DFT results

According to r²SCAN, ZrMn6Pb2Sn2P2 in P6/mmm has a maximum magnetic moment on an individual atom of 3.89 Bohr magnetons, a volume magnetization μ_0M of 0.00 T, a Fermi-level spin polarization magnitude of 0.0 % and a min(E_non-FM) − E_FM of -24 meV per magnetic atom.
At the r²SCAN level, Mn3O2(SO4)2 in P-1 shows a maximum magnetic moment on an individual atom of 3.88 Bohr magnetons, a volume magnetization μ_0M of 0.00 T and a min(E_non-FM) − E_FM of -3.9 meV per magnetic atom.